| Formula | System | Functional | Remark | Infrared intensity (per cell, field normal to the surface) [km/mol] |
|---|---|---|---|---|
| α-cristobalite SiO2(101) with 4.9 single silanols per nm² | band of the scissor of CH2 bonded to C and Si (one mode per cell) at the reacting site after the step O-H* + Si(nPr)(OMe)3 → O-Si(nPr)(OMe)2* + MeOH, 1.6 nm² cell | PBEsol | not checked against measurements; the product may have lower forms | 5.3 |
| Si(100)-(2×1) surface made up of H–Si–Si–OH dimers with all OH groups on one side of the row | band of the antisymmetric deformation of CH3 bonded to Si (6 modes per cell) at the reacting site after the step O-H* + SiMe3(NMe2) → O-SiMe3* + HNMe2, in-plane cell area of 1.2 nm² | PBEsol | not checked against measurements; the product may have lower forms | 6.2 |